compound, symmetry, system, method, remark, result
NbTi5C6, P-3m1, under uniaxial strain of +3% in the [0001] direction, DFT-PBEsol, -, lowest ω_opt(Γ) (< 0 if imaginary) 106.0 cm-1
MgBeC4, Cmmm, -, DFT (LDA), -, ε∞ (isotropic average) 5.072; long-wavelength refractive index n∞ averaged over polarisation directions 2.252
V3PtB4, Pmmm, -, DFT-HSE06, doubtful: it includes the strain energy of another functional's geometry, formation energy from the elements -0.77 eV per atom
Ba2ZnSbO6, Fm-3m, with the lattice vectors of Ba2MgSbO6, DFT-HSE06, -, electronic density of states near the Fermi level (within about 0.2 eV) 0.844 states/eV per atom